r2SCAN+rVV10 gives a surface O atom (bonded to 2 Al, and to In of the adsorbate; 0.1 Å above the adsorbate-free surface's top heavy atom) beside reacted InMe3 (split into C2H6In (on O) and CH3 (on Al)) on bare non-crystalline Al₂O₃ (coverage 0.90 per nm²) (remark: one small patch, and a learned potential made the glass; other products may be lower) a min. O-Al bond distance of 1.76 Å, a longest O–Al bond of 1.81 Å and an O–In bond length to the adsorbate of 2.26 Å.
r2SCAN with half a core hole gives an O atom (neighbours Ga at 1.80 Å (which has 4 O), Zn at 2.00 Å (5 O), In at 2.11 Å (6 O)) in amorphous InGaZnO₄ quenched at 270 K/ps (defect-free, quenched sample 7, 1 eV broadening, energy scale calibrated to ZnO's measured peak) (remark: such values missed their lab check; a learned potential made the glass) an O K-edge XANES onset energy at σ = 0.25 Mb of 531.74 eV, an E_centroid (O K-edge XAS, 528–548 eV) of 538.67 eV, an O K-edge XANES peak energy (peak 1 of 3) of 534.6 eV, a hν at the 2nd of 3 O K-edge absorption maxima of 538.4 eV and an O K-edge XANES peak position (peak 3 of 3) of 541.7 eV.
PBEsol ΔSCF on r2SCAN+rVV10 geometries gives a surface Rh atom (bonded to 9 Rh, and to 2 C of the adsorbate; 0.2 Å above the adsorbate-free surface's top heavy atom) beside intact adsorbed CpH on bare Rh(111) (coverage 1.01 per nm²) (remark: its lab check passed, but had no case like this) a binding energy of the Rh 3d5/2 photoemission line (zero at the Fermi level, calibrated using one measured line) of 307.15 eV and a ΔBE(Rh 3d5/2) vs. the substrate peak of -0.07 eV.
GGA-PBEsol gives an α-In2Se3-type monolayer of In2SSe2 (S-In-Se-In-Se from the bottom) (the polar form is the one with its fourfold metal below, in a form with sixfold metals and the middle anion centred (AbCaB), on its own relaxed lattice) (remark: not checked against measurements) an energy relative to the polar phase of -26.47 meV per 5-atom cell.
RPBE//r2SCAN+rVV10 predicts that the reaction Al(CH3)3(g) + NH2* → NH(Al(CH3)2)* + CH4(g) (exchange with a surface group; the two bonds swap partners) at a surface In atom on otherwise unpassivated InN(101̄0) surface (a neighbouring N bears H, 1.61 nm² cell) (remark: not checked against measurements; the surface rearranged as it relaxed) has an E_a (relative to the adsorbed state) of 1.45 eV, a ΔE_TS with reactants at infinite separation as reference of 0.19 eV and a ΔE‡_rev (adsorbed products) of 1.74 eV.
PBEsol on HSE06 geometries predicts that mercury replacing tin in rutile SnO₂ in P4₂/mnm, #136 (charge +1, spin 1/2, about C2h symmetry, nucleus: Hg with 6 O at 2.04 to 2.21 Å, part of the defect, 2.21 Å from the atom with the most spin) (remark: the isotropic part lacks core polarization) has an isotropic hyperfine constant a_iso of mercury-199 of -403 MHz and an anisotropic ¹⁹⁹Hg hyperfine constant b (A∥ = a + 2b) of 99.3 MHz.
r2SCAN+rVV10 gives the reaction H2O → OH* + H* (dissociative adsorption) on (110) face of tungsten with 0.5 monolayer of atomic oxygen in a (2×1) superstructure on threefold-coordinated hollow sites (1.13 nm² cell) (remark: this method missed its lab check on barriers) an E_a (relative to the adsorbed state) of 0.42 eV, a ΔE_TS with reactants at infinite separation as reference of -0.32 eV and a backward reaction barrier of 0.16 eV.
HSE06-D3(BJ)//r2SCAN+rVV10 with a ωB97M-V cluster correction gives the reaction O-H* + O-SnMe3* → (O)2SnMe2* + CH4 (later ligand exchange; following O-H* + SnMe4 → O-SnMe3* + CH4; the grafted Sn is bonded to one O of the surface) on amorphous SiO2 with 4.1 OH per nm² (1.45 nm² cell) (remark: r2SCAN+rVV10 missed its lab check on barriers; may be largely strain; one patch of a glass that a learned potential made) an activation energy of 1.58 eV and a ΔE‡_rev (adsorbed products → TS) of 2.04 eV.
r2SCAN meta-GGA predicts that Br trapped at a vacancy of Si in Ni3Si in Pm-3m (Br next to 12 Ni) (remark: not checked against measurements; the small cell strains the interstitial, raising its energy) has a binding energy of interstitial bromine to the vacancy excluding ZPE (positive for attraction) of 6.63 eV and an interstitial Br–vacancy binding energy including zero-point energy (positive = attractive) of 6.64 eV.
rev-vdW-DF2 predicts that the reaction Ru(CH3)Cp(CO)2* → Ru(CH2)Cp(CO)2* + H* on Ru(0001) precovered with 6.3 CH3 per nm² (1.59 nm² cell) (remark: this method missed its lab check on clean surfaces' barriers; the layer rearranges into a higher form than its reference, and a lower one may exist; the barrier may be too high, as the path starts above the reactants' lowest state; the search may have missed a lower arrangement of the layer) has an E_a from the adsorbed reactant of 0.64 eV.
ωB97X-D3(BJ) predicts that gas-phase SnCl₂ + HN(CH₃)₂ ⟶ Sn(N(CH₃)₂)Cl + HCl has a r(Sn–Cl) of the reacting bond in the first reactant of 2.35 Å, a MBO(Sn–Cl) for the reacting bond in the first reactant of 1.01, a Sn Hirshfeld charge (first reactant) of 0.49 e, a d(H–N) of the reacting bond in the second reactant of 1.01 Å and a second-reactant Mayer bond order for the H–N bond that undergoes reaction of 0.98.
r2SCAN ΔSCF predicts that a pair made of arsenic replacing germanium and aluminum replacing germanium in tetragonal GeO₂ (charge 0, atom: Al with 6 O at 1.87 to 1.91 Å, part of the defect) (remark: such values missed their lab check, which had only other elements) has an Al 2p core-level shift with respect to Al_Ge in the -1 charge state of 0.49 eV, an initial-state term of ΔE_B(Al 2p) (reference: Al on the Ge site, defect charge -1) of 0.49 eV and a final-state contribution to the Al 2p core-level shift relative to Al on the Ge site in charge state -1 of 0.00 eV.
r2SCAN meta-GGA gives a Si vacancy near the interface of Si4O5N2 on Si(001) (1.0 Å into the Si from interface 1, at a site bonded to 1 O + 3 Si, Fermi level at the VBM of Si, against Si) (remark: one site in one model; not checked against measurements) a formation energy (q = +1) of 2.78 eV and a formation energy (q = 0) of 2.95 eV.
RPBE on r2SCAN geometries predicts that rhodium replacing molybdenum in MoC in P6̄m2, #187 (rich limits set by the pure elements or spontaneous vacancies, ignoring other compounds) (remark: not checked against measurements) has a Rh impurity formation energy in the Mo-rich limit, referenced to bulk Rh of 1.74 eV and a Rh impurity formation energy in the C-rich limit, referenced to bulk Rh of 1.37 eV.
PBEsol on r2SCAN geometries gives interstitially incorporated Au in amorphous Si₃N₄ (mean over cells' lowest sites) (remark: not checked against measurements; a learned potential made the glass; the guest binds to a flaw of the glass in some cells) a (-/+) defect level above the top of the valence band of 1.39 eV.
HSE06 on r2SCAN geometries gives an In atom (bonded to 5 O at 2.05 to 2.41 Å) in a-In–Ga–Zn–O with cation ratio In:Ga:Zn = 5:1:3 (defect-free, quenched sample 6) (remark: such values missed their lab check, which had only other elements; a learned potential made the glass) a QCC C_Q for In-115 of -260 MHz.